{"compound": "(110) Zn2FeNb surface", "space_group": "P4/mmm", "system": "7.7 Å thick film", "method": "GGA-PBEsol", "WF [eV]": 4.27}
{"compound": "(110) Al3CoTi2 surface", "space_group": "P4mm", "system": "8.2 Å thick film", "method": "GGA-PBEsol", "WF [eV]": 4.21}